DFT results

HSE06 predicts that monoclinic (P21/c) Hf0.5Zr0.5O2 with Sn on 6.25% of the cation sites and uncompensated vacancies on 1.56% of the O sites (stress-free, one quasi-random Hf15Zr15Sn2O63 cell) (remark: not checked against measurements) has a shortest edge of the pseudocubic cell of 5.128 Å, a middle edge of the pseudocubic cell of 5.185 Å and a longest edge of the pseudocubic cell of 5.322 Å.
r2SCAN+rVV10 predicts that wz-GaN with a cation-site La concentration of 33.3% ((0001) growth plane, +3% biaxial strain, disorder represented by a single quasi-random Ga₃₂La₁₆N₄₈ supercell) (remark: not checked against measurements) has a static permittivity perpendicular to c (at fixed strain) of 18.84 and a static permittivity along c (at fixed strain) of 20.85.